Task: estimate the GGA-PBEsol result for N diffusion along the Σ9 (221)[1-10] symmetric tilt grain boundary in bcc Mo (remark: the same calculation in r2SCAN missed its lab check).
Answer: solute segregation energy from the preferred site in bulk molybdenum (negative for binding) -2.35 eV

Task: estimate the PBEsol on r2SCAN geometries result for Co in solid solution in Al (aluminum) (Fm-3m) (remark: the same calculation in r2SCAN missed its lab check on differences between solutes).
Answer: equilibrium activation energy for diffusion by the vacancy mechanism, relative to its most stable site 2.10 eV

Q: What does r²SCAN give for an In atom (bonded to 5 O and 1 H; to 5 O without the defect; 2.10 Å from the defect) at an O vacancy holding two H (charge 0; as two H on metals; the missing O was bonded to 4 In; nearest metals In at 2.1 Å, In at 2.2 Å, In at 2.5 Å, In at 2.5 Å and Ga at 3.6 Å) in amorphous 3:1:2 indium-gallium-zinc oxide (remark: not checked against measurements; a learned potential made the glass; with the core hole its sign may differ)?
A: The initial-state In 1s core-level binding energy shift relative to the In average in the defect-free film is -0.27 eV and the initial-state In 1s core-level binding energy shift relative to the same atom in the defect-free structure is -0.27 eV.

Task: estimate the transition-state theory on RPBE//r2SCAN+rVV10 result for the etch step NF3(g) → 2 F (each on 1 Zr) + F (on 2 Zr) + N (on 1 O), which forms NO, with the surface's Zr-O and Zr-O parted, where the NO is held as a cation (NF3 breaking its N-F bond) on bare monoclinic ZrO2(-111) (1.33 nm² cell) (remark: not checked against measurements).
Answer: log10 of the rate per vacant site in s⁻¹ for barrier crossing from the gas phase, 1 Torr and 25 °C -7.8, log10 of the rate per vacant site in s⁻¹ for barrier crossing from the gas phase, 1 Torr and 250 °C -3.8 and log10 of the rate per vacant site in s⁻¹ for barrier crossing from the gas phase, 1 Torr and 600 °C -1.4

Q: What does transition-state theory on PBEsol with r2SCAN+rVV10's prefactor give for an Ag monomer on Ir(100) (remark: the same calculation in r2SCAN+rVV10 missed its lab check on barriers)?
A: The hopping rate per path in the easiest direction at 25 °C is 2000 s⁻¹, the hopping rate per path in the easiest direction at 100 °C is 130000 s⁻¹, the hopping rate per path in the easiest direction at 250 °C is 1.6e+07 s⁻¹ and the hopping rate per path in the easiest direction at 400 °C is 2.3e+08 s⁻¹.

Task: estimate the B3LYP-D4/C-PCM result for the transition state of neutral hydrolysis of the In-N bond in InCl2(H2O)-NHIn(OH)2(H2O) (InN cluster) in aqueous solution (3 further explicit waters, in pure water, hydrolysis; at this point: In-N breaks and 2 H transfers).
Answer: d(In–N) for the bond to the leaving group 2.878 angstrom and modulus of the imaginary frequency ωi 163 cm^-1

Q: What does DD-PBE0 on HSE06 geometries give for Pd on Ti's site in tetragonal SrTiO3 (I4/mcm) (charge -2, spin 1, about Ci symmetry, nucleus: O with 1 Ti at 1.80 Å, 1 Pd at 2.12 Å and 4 Sr at 2.64 to 2.89 Å, 2.12 Å from the atom with the most spin, mean of 6 alike) (remark: some of the distortion may be the host's own)?
A: The a_iso(¹⁷O) is -42.8 MHz, the A_dip(¹⁷O) (A∥ = A_iso + 2A_dip) is -6.68 MHz, the nuclear quadrupole coupling constant of ¹⁷O is -1.87 MHz and the net spin within the atom's Voronoi cell is 0.080 electrons.

Task: estimate the HSE06 ΔSCF on r2SCAN geometries result for a Ga atom (with a share of the trapped electrons; neighbours O at 1.86, 1.91 and 2.28 Å; H at 1.79 Å; nearest metal Ga at 2.47 Å; 1.38 Å from the defect) at an O vacancy holding one H (charge -1; as H on metal; the missing O was bonded to 2 Ga; nearest metals Ga at 1.4 Å, Ga at 1.7 Å, Ga at 2.6 Å, In at 2.9 Å and In at 3.5 Å) in amorphous indium gallium oxide with an atomic In:Ga ratio of 1:2 (remark: not checked against measurements; a learned potential made the glass; metals trap two of the electrons, and in HSE06 such forms are almost never as stable as charge +1; without the cell's charged background, about 0.2 eV higher per unit of positive charge).
Answer: Ga 2p chemical shift in binding energy, referenced to the average of all Ga sites in the defect-free film -0.61 eV

Q: What does r2SCAN molecular dynamics give for a struck N lattice atom in Si2N2O (disilicon dinitride oxide) (sinoite structure, axes c < b < a, bonded to 3 Si, 200-atom cell at 0 K, kicked about 3° off [-100], 76° from pointing at a bonded neighbour, on a line that passes 0.2 Å from the N atom 3.9 Å ahead, one trajectory after a recoil of 18.8 eV)?
A: The potential energy relative to the perfect crystal at 294.37 fs is 11.44 eV.

Q: What does r2SCAN+rVV10 give for the 180-degree domain wall lying in (010) in ferroelectric Pca21 Hf0.806Ce0.194O2 (with the tetragonal pattern kept and the polar layers in register, one random arrangement of 216 sites) (remark: not checked against measurements; a layer may have turned towards the monoclinic phase; the walls aren't all flat)?
A: The domain wall energy density is 186 mJ/m².

Task: estimate the harmonic transition-state theory on r2SCAN+rVV10//rev-vdW-DF2 result for the reaction of adsorbed Al(CH3)2BrCl with adsorbed ZrBr3 to adsorbed Zr(CH3)Br3 and adsorbed Al(CH3)BrCl on Al-terminated D0₂₃-ZrAl3(110) (remark: the same calculation in rev-vdW-DF2 missed its lab check on barriers; further bonds break past the saddle).
Answer: log10 of the forward rate constant in site⁻¹ s⁻¹ at 200 °C and unit coverages -1.6, log10 of the forward rate constant in site⁻¹ s⁻¹ at 300 °C and unit coverages 0.8, log10 of the forward rate constant in site⁻¹ s⁻¹ at 400 °C and unit coverages 2.5 and log10 of the backward rate constant in site⁻¹ s⁻¹ at 300 °C and unit coverages -7.3

Task: estimate the PBEsol on rescaled r2SCAN geometries result for a freestanding 0.72 nm thick membrane with (0001) surface orientation, made of TaN (tantalum mononitride) (P-6m2) (5 atomic layers, both faces Ta-terminated, with 6.7 H atoms/nm² adsorbed in an ordered layer on the top face) (remark: this method missed its lab check on elements' work functions).
Answer: WF (avg. of top and bottom faces) 5.00 eV

Q: What does r²SCAN give for Mn on the Si site at the (101) twin boundary in C54 TiSi2 (substituting for Si 4.1 Å from the boundary plane, one solute atom per 0.80 nm², with a the shortest axis and c the longest) (remark: not checked against measurements)?
A: The E_seg vs. substitutional solute in bulk TiSi2 (E_seg < 0: segregation favored) is -0.09 eV.

Q: What does ωB97X-D3(BJ) give for gaseous Ni((CH3)3CNH)Cp?
A: The molecular dipole moment is 0.77 D.

Q: What does HSE06 on r2SCAN geometries give for an O atom (bonded to 1 Ga and 2 Zn; 3.01 Å from the defect) at an O vacancy with one H 4.1 Å away (charge -1; as H on metal; the missing O was bonded to 2 Ga and 1 Zn; the metals nearest to the vacant site are Zn at 1.3 Å, Ga at 1.4 Å, Ga at 2.5 Å, Ga at 3.3 Å and Ga at 3.7 Å) in amorphous gallium zinc oxide with an atomic Ga:Zn ratio of 2:1 (remark: such values missed their lab check; a learned potential made the glass; metals trap two of the electrons; includes a lasting rearrangement of the glass)?
A: The ¹⁷O NMR quadrupolar coupling parameter C_Q is 4.52 MHz.

Task: estimate the RPBE on r2SCAN geometries result for amorphous Ni55W45 with one W atom replaced by Sb (mean over sites) (remark: not checked against measurements; a learned potential made the glass; only 1 site gave a value; sites were chosen for an easy hop of the host's atom).
Answer: migration barrier into a neighboring W vacancy 0.24 eV